Calculated properties

r²SCAN run on hafnium oxide (Hf4O) in R-3, rhombohedral finished: plasma frequency = 1.58 eV, rms Fermi velocity = 2.92 ×10⁵ m/s, resistivity times mean free path = 62.8 ×10⁻¹⁶ Ω m², lowest plasma frequency = 1.55 eV, highest plasma frequency = 1.65 eV, resistivity times mean free path along best axis = 52.1 ×10⁻¹⁶ Ω m²
r²SCAN run on Zr-Tc-Tl compound Zr2TcTl in P4/mmm, tetragonal finished: plasma frequency = 2.99 eV, rms Fermi velocity = 4.52 ×10⁵ m/s, resistivity times mean free path = 26.5 ×10⁻¹⁶ Ω m², lowest plasma frequency = 2.93 eV, highest plasma frequency = 3.02 eV, resistivity times mean free path along best axis = 25.8 ×10⁻¹⁶ Ω m²
r²SCAN+rVV10 run on Bi4Te5Se in C2/m finished: plasma frequency = 0.35 eV, rms Fermi velocity = 2.60 ×10⁵ m/s, lowest plasma frequency = 0.20 eV, highest plasma frequency = 0.44 eV, resistivity times mean free path along best axis = 848 ×10⁻¹⁶ Ω m²
r²SCAN run on Sc-Ir-Al compound ScIr2Al2 in P4/mbm, tetragonal finished: plasma frequency = 4.86 eV, rms Fermi velocity = 5.71 ×10⁵ m/s, resistivity times mean free path = 12.5 ×10⁻¹⁶ Ω m², lowest plasma frequency = 4.71 eV, highest plasma frequency = 5.15 eV, resistivity times mean free path along best axis = 10.3 ×10⁻¹⁶ Ω m²
r²SCAN run on Sc2Zr2CBi2 in I4/mmm finished: plasma frequency = 2.98 eV, rms Fermi velocity = 3.10 ×10⁵ m/s, resistivity times mean free path = 19.0 ×10⁻¹⁶ Ω m², lowest plasma frequency = 2.36 eV, highest plasma frequency = 3.25 eV, resistivity times mean free path along best axis = 16.1 ×10⁻¹⁶ Ω m²
r²SCAN run on scandium rhodium indium silicide (Sc2Rh5InSi2) in P4/mbm, tetragonal finished: plasma frequency = 3.36 eV, rms Fermi velocity = 4.21 ×10⁵ m/s, resistivity times mean free path = 21.3 ×10⁻¹⁶ Ω m², lowest plasma frequency = 1.52 eV, highest plasma frequency = 5.41 eV, resistivity times mean free path along best axis = 8.69 ×10⁻¹⁶ Ω m²
r²SCAN run on Cu4AgSn in F-43m finished: plasma frequency = 6.71 eV, rms Fermi velocity = 7.93 ×10⁵ m/s, resistivity times mean free path = 9.34 ×10⁻¹⁶ Ω m²
r²SCAN run on Sr-Ir-Ga compound SrIr2Ga9 in P6/mmm, hexagonal finished: plasma frequency = 3.21 eV, rms Fermi velocity = 7.23 ×10⁵ m/s, resistivity times mean free path = 35.0 ×10⁻¹⁶ Ω m², lowest plasma frequency = 3.03 eV, highest plasma frequency = 3.54 eV, resistivity times mean free path along best axis = 29.4 ×10⁻¹⁶ Ω m²
r²SCAN run on Hf-Zn compound Hf5Zn in P4/mmm, tetragonal finished: plasma frequency = 4.10 eV, rms Fermi velocity = 3.45 ×10⁵ m/s, resistivity times mean free path = 11.0 ×10⁻¹⁶ Ω m², lowest plasma frequency = 2.93 eV, highest plasma frequency = 4.58 eV, resistivity times mean free path along best axis = 9.02 ×10⁻¹⁶ Ω m²
r²SCAN run on Hf-Ir-Pd compound Hf2IrPd in C2/m, monoclinic finished: plasma frequency = 3.44 eV, rms Fermi velocity = 3.58 ×10⁵ m/s, resistivity times mean free path = 16.0 ×10⁻¹⁶ Ω m², lowest plasma frequency = 3.16 eV, highest plasma frequency = 3.82 eV, resistivity times mean free path along best axis = 13.1 ×10⁻¹⁶ Ω m²
r²SCAN run on Nb4C3S in P63/mmc, hexagonal finished: plasma frequency = 4.48 eV, rms Fermi velocity = 5.28 ×10⁵ m/s, resistivity times mean free path = 13.5 ×10⁻¹⁶ Ω m², lowest plasma frequency = 2.95 eV, highest plasma frequency = 5.07 eV, resistivity times mean free path along best axis = 10.8 ×10⁻¹⁶ Ω m²
r²SCAN run on Nb-Au-Al compound Nb2AuAl in P4/mmm, tetragonal finished: plasma frequency = 5.03 eV, rms Fermi velocity = 4.94 ×10⁵ m/s, resistivity times mean free path = 10.3 ×10⁻¹⁶ Ω m², lowest plasma frequency = 3.70 eV, highest plasma frequency = 5.57 eV, resistivity times mean free path along best axis = 8.45 ×10⁻¹⁶ Ω m²